DFT results

compound & system & functional & remark & quadrupole coupling eQVzz/h of ¹⁴N [MHz] & net spin on the atom (in its Voronoi cell) [electrons] \\
\hline
wurtzite AlN & Na atom occupying an Al lattice site, charge +2, spin 1, about C3v symmetry, nucleus: N with 4 Al at 1.86 to 1.90 Å, 2.86 Å from the atom with the most spin, mean of 6 alike & r²SCAN on HSE06 geometries & the ground state is unsure; may be spin-contaminated & 0.18 & 0.059 \\
hexagonal BN & N-vacancy pair (N(B)–v(B)), at the measured lattice, charge +1, spin 1, about C2v symmetry, nucleus: N with 1 N at 1.36 Å and 2 B at 1.44 to 1.45 Å, 1.36 Å from the atom with the most spin, mean of 2 alike & r²SCAN on HSE06 geometries & - & 3.42 & 0.092 \\